Simulation summary

Calculations on NaAg3I4 (P-43m) (-0.75% biaxial strain in the (001) plane) with GFN1-xTB (tight binding) yield a CBM effective mass of 0.27 m0.
With PBE, we obtain for orthorhombic ordered Hf₀.₅Ti₀.₅O₂ (Pmmm) ([010] axis strained uniaxially by -0.75%) (remark: doubtful) a CBM effective mass of 1.01 m0.
With mBJ, we obtain for rhombohedral Mg₃InGaO₆ (R3m) a CBM effective mass of 0.43 m0.
With PBEsol, we obtain for monoclinic Ga₅AlP₃As₃ (Cm) ([100] axis strained uniaxially by +2%) a CBM effective mass of 0.09 m0.
Calculations on beta-indium(II) selenide with r²SCAN+rVV10 yield a CBM effective mass of 0.11 m0. Experimentally, InSe (phase not stated) has an electron mass of 0.143 m_e.
Calculations on orthorhombic InOH (Fddd) with r²SCAN+D3(BJ)-ATM yield a CBM effective mass of 0.51 m0.
With PBE, we obtain for tetragonal LaYAl₂O₆ (P4/mmm) a CBM effective mass of 0.53 m0.
Calculations on rhombohedral ordered SnS₁.₂₅Se₀.₇₅ (R3m) ([11̄00] axis strained uniaxially by -1.5%) with PBEsol yield a CBM effective mass of 0.33 m0.